Relaxed structures from a DFT study of Ru(EtCp)2 adsorbed on bare Mo(110)

They can include metastable forms and reference structures, such as a clean host or a free molecule. Learned potentials proposed many of the starting structures, and made any amorphous part.

A slab (C14H18Mo64Ru), relaxed in r2SCAN+rVV10 with the first 32 atoms held:
97
Lattice="10.8912 0 0 -3.6304 10.2683 0 0 0 31" pbc="T T F"
Mo 0.908 1.284 5
Mo 3.63 1.284 5
Mo 6.353 1.284 5
Mo 9.076 1.284 5
Mo 0 3.851 5
Mo 2.723 3.851 5
Mo 5.446 3.851 5
Mo 8.168 3.851 5
Mo -0.908 6.418 5
Mo 1.815 6.418 5
Mo 4.538 6.418 5
Mo 7.261 6.418 5
Mo -1.815 8.985 5
Mo 0.908 8.985 5
Mo 3.63 8.985 5
Mo 6.353 8.985 5
Mo 0 0 7.223
Mo 2.723 0 7.223
Mo 5.446 0 7.223
Mo 8.168 0 7.223
Mo -0.908 2.567 7.223
Mo 1.815 2.567 7.223
Mo 4.538 2.567 7.223
Mo 7.261 2.567 7.223
Mo -1.815 5.134 7.223
Mo 0.908 5.134 7.223
Mo 3.63 5.134 7.223
Mo 6.353 5.134 7.223
Mo -2.723 7.701 7.223
Mo 0 7.701 7.223
Mo 2.723 7.701 7.223
Mo 5.446 7.701 7.223
Mo 6.343 1.292 9.447
Mo 9.077 1.272 9.442
Mo 0.013 3.839 9.44
Mo 5.44 3.857 9.443
Mo 7.264 6.413 9.437
Mo -1.804 8.979 9.437
Mo 3.647 9.007 9.424
Mo 0.89 1.269 9.455
Mo 3.614 1.3 9.455
Mo 8.184 3.837 9.465
Mo 2.708 3.865 9.48
Mo -0.887 6.404 9.472
Mo 1.821 6.43 9.466
Mo 4.533 6.425 9.461
Mo 0.913 8.983 9.451
Mo 6.365 8.972 9.452
Mo 8.164 0.018 11.53
Mo 5.442 0.001 11.561
Mo 4.535 2.599 11.582
Mo 7.229 2.561 11.574
Mo 3.623 5.149 11.631
Mo 6.348 5.131 11.575
Mo 9.018 5.135 11.605
Mo -2.679 7.672 11.573
Mo 2.751 7.741 11.627
Mo 5.446 7.691 11.559
Mo 7.266 10.207 11.577
Mo -0.882 10.254 11.563
Mo 1.829 2.521 11.719
Mo -0.878 2.56 11.698
Mo 0.902 5.15 11.735
Mo -0.007 7.686 11.657
C -0.684 4.193 13.445
Ru 1.773 6.557 13.654
C 1.466 3.271 13.849
H -1.492 4.876 13.786
H 7.132 9.572 13.79
C -0.837 2.783 13.86
C 0.744 4.593 13.89
C 0.484 2.225 13.999
H 3.189 9.219 14.122
H 5.268 7.437 14.201
H 9.185 2.408 14.386
H 2.42 3.182 14.363
H 4.862 4.958 14.54
H 1.801 0.65 14.58
C 2.707 8.389 14.622
H 0.569 9.05 14.734
C 7.067 10.127 14.747
C 0.793 1.005 14.822
H 9.662 0.183 14.868
H 0.63 4.937 14.922
C 1.326 8.322 14.984
C 4.864 7.035 15.145
H 6.39 5.507 15.23
C 3.387 7.251 15.166
C 5.304 5.591 15.316
H 7.285 9.376 15.51
C 1.144 7.141 15.742
C 2.411 6.475 15.843
H 0.838 1.362 15.862
H 5.308 7.654 15.936
H 0.207 6.797 16.154
H 5.01 5.195 16.291
H 2.595 5.54 16.35

A slab (C14H18Mo64Ru), relaxed in rev-vdW-DF2 with the first 32 atoms held:
97
Lattice="10.9054 0 0 -3.6351 10.2817 0 0 0 31.0403" pbc="T T F"
Mo 0.909 1.286 5.006
Mo 3.635 1.286 5.006
Mo 6.361 1.286 5.006
Mo 9.088 1.286 5.006
Mo 0 3.856 5.006
Mo 2.727 3.856 5.006
Mo 5.453 3.856 5.006
Mo 8.179 3.856 5.006
Mo -0.909 6.426 5.006
Mo 1.817 6.426 5.006
Mo 4.544 6.426 5.006
Mo 7.27 6.426 5.006
Mo -1.817 8.997 5.006
Mo 0.909 8.997 5.006
Mo 3.635 8.997 5.006
Mo 6.361 8.997 5.006
Mo 0 0 7.232
Mo 2.727 0 7.232
Mo 5.453 0 7.232
Mo 8.179 0 7.232
Mo -0.909 2.57 7.232
Mo 1.817 2.57 7.232
Mo 4.544 2.57 7.232
Mo 7.27 2.57 7.232
Mo -1.817 5.141 7.232
Mo 0.909 5.141 7.232
Mo 3.635 5.141 7.232
Mo 6.361 5.141 7.232
Mo -2.727 7.711 7.232
Mo 0 7.711 7.232
Mo 2.727 7.711 7.232
Mo 5.453 7.711 7.232
Mo 0.012 3.843 9.449
Mo 7.273 6.421 9.447
Mo -1.804 8.989 9.449
Mo 3.652 9.02 9.433
Mo 0.892 1.272 9.465
Mo 3.617 1.302 9.467
Mo 6.35 1.293 9.459
Mo 9.087 1.275 9.453
Mo 8.194 3.842 9.476
Mo 2.71 3.869 9.492
Mo 5.446 3.863 9.454
Mo -0.888 6.412 9.484
Mo 1.824 6.437 9.478
Mo 4.538 6.432 9.47
Mo 0.914 8.993 9.464
Mo 6.374 8.984 9.462
Mo 8.177 0.016 11.548
Mo 5.453 0 11.574
Mo 4.534 2.603 11.601
Mo 7.235 2.563 11.584
Mo 6.352 5.139 11.588
Mo 9.028 5.145 11.617
Mo -2.685 7.684 11.594
Mo 5.456 7.7 11.572
Mo 2.756 7.753 11.638
Mo 7.279 10.22 11.582
Mo -0.887 10.267 11.584
Mo 1.829 2.523 11.735
Mo -0.878 2.56 11.701
Mo 3.63 5.15 11.651
Mo 0.903 5.151 11.743
Mo -0.004 7.697 11.673
C -0.697 4.194 13.451
Ru 1.802 6.537 13.671
H -1.508 4.891 13.79
C -0.862 2.786 13.881
C 1.448 3.254 13.884
C 0.735 4.587 13.905
H 6.878 9.664 13.885
C 0.452 2.219 14.049
H 3.451 9.07 14.151
H 5.357 7.09 14.308
H 9.15 2.412 14.382
H 2.408 3.163 14.405
H 1.727 0.575 14.574
H 4.733 4.664 14.631
C 2.877 8.29 14.65
H 0.797 9.155 14.69
C 0.747 0.988 14.871
H 0.603 4.947 14.939
C 6.966 10.171 14.873
C 1.479 8.355 14.969
H 9.6 0.267 15.13
C 3.435 7.098 15.23
C 4.89 6.742 15.252
H 6.271 5.075 15.42
C 5.186 5.259 15.443
H 7.231 9.378 15.589
C 1.163 7.2 15.737
H 0.876 1.356 15.909
C 2.366 6.426 15.887
H 0.181 6.95 16.132
H 5.373 7.327 16.058
H 4.8 4.885 16.404
H 2.449 5.477 16.414

A slab (C14H18Mo64Ru), relaxed in vdW-DF2 with the first 32 atoms held:
97
Lattice="11.1831 0 0 -3.7277 10.5435 0 0 0 31.8308" pbc="T T F"
Mo 0.932 1.318 5.134
Mo 3.727 1.318 5.134
Mo 6.523 1.318 5.134
Mo 9.319 1.318 5.134
Mo 0 3.954 5.134
Mo 2.796 3.954 5.134
Mo 5.592 3.954 5.134
Mo 8.387 3.954 5.134
Mo -0.932 6.59 5.134
Mo 1.864 6.59 5.134
Mo 4.66 6.59 5.134
Mo 7.456 6.59 5.134
Mo -1.864 9.226 5.134
Mo 0.932 9.226 5.134
Mo 3.727 9.226 5.134
Mo 6.523 9.226 5.134
Mo 0 0 7.417
Mo 2.796 0 7.417
Mo 5.592 0 7.417
Mo 8.387 0 7.417
Mo -0.932 2.636 7.417
Mo 1.864 2.636 7.417
Mo 4.66 2.636 7.417
Mo 7.456 2.636 7.417
Mo -1.864 5.272 7.417
Mo 0.932 5.272 7.417
Mo 3.727 5.272 7.417
Mo 6.523 5.272 7.417
Mo -2.796 7.907 7.417
Mo 0 7.907 7.417
Mo 2.796 7.907 7.417
Mo 5.592 7.907 7.417
Mo 0.912 1.315 9.714
Mo 3.707 1.336 9.71
Mo 6.511 1.323 9.703
Mo 9.317 1.309 9.695
Mo 0.012 3.944 9.695
Mo 8.402 3.942 9.721
Mo 2.775 3.966 9.737
Mo 5.584 3.963 9.694
Mo -0.912 6.574 9.731
Mo 1.872 6.6 9.72
Mo 4.654 6.596 9.713
Mo 7.461 6.587 9.694
Mo -1.848 9.218 9.695
Mo 0.941 9.218 9.711
Mo 6.537 9.216 9.71
Mo 3.746 9.251 9.675
Mo 8.386 0.004 11.854
Mo 7.408 2.621 11.871
Mo 4.642 2.674 11.897
Mo 3.736 5.268 11.949
Mo 6.513 5.275 11.885
Mo 9.26 5.266 11.913
Mo -2.749 7.878 11.895
Mo 2.818 7.936 11.947
Mo 5.59 7.897 11.872
Mo -0.912 10.524 11.875
Mo 1.866 10.529 11.869
Mo 7.451 10.487 11.867
Mo -0.92 2.633 11.986
Mo 1.886 2.584 12.023
Mo 0.942 5.293 12.045
Mo -0.013 7.887 11.971
C -0.734 4.227 13.907
Ru 1.894 6.65 14.023
H -1.522 4.92 14.234
C -0.888 2.806 14.272
C 0.711 4.609 14.28
C 1.407 3.265 14.368
C 0.416 2.253 14.52
H 0.049 0.123 14.661
H 9.384 2.381 14.67
H 3.876 8.97 14.704
H 2.385 3.171 14.827
H 1.695 0.611 15.047
H 5.526 6.793 15.007
H 1.249 9.42 15.135
C 0.646 0.9 15.159
H 4.608 4.447 15.226
C 3.189 8.288 15.179
H 0.656 5.089 15.26
C 1.798 8.543 15.434
C 3.558 7.042 15.799
C 4.963 6.494 15.898
H 6.106 4.657 16.135
C 5.06 4.966 16.075
C 1.292 7.446 16.186
C 2.378 6.527 16.403
H 0.279 7.331 16.539
C 0.269 0.918 16.664
H 5.46 6.984 16.748
H 10.394 1.148 16.802
H 2.306 5.589 16.935
H 4.56 4.634 16.99
H -3.26 10.485 17.112
H 0.855 1.668 17.201
